DFT results

Crystal  Symmetry  Theory  Softest optical mode frequency at q = 0 (negative if unstable) [cm^-1]
orthorhombic NbSi₄TiV₂  No. 25  PET-MAD-S 1.6 (machine-learned potential)  -58.52